DFT results

PBEsol (partly with r2SCAN force constants) + T-matrix and Boltzmann transport predicts that a lanthanum-on-silicon substitution (La(Si)) in 4H-SiC in #186 (4H, Si(k) site, q = -1, defect concentration 1×10²⁰ cm⁻³, free-carrier scattering neglected, directionally averaged) (remark: the same calculation in r2SCAN missed its lab check on dopants that give free carriers; from a small supercell, whose images affect the defect strongly) has a phonon thermal conductivity at 300 K with the defect's mass mismatch but unchanged force constants of 151 W/mK.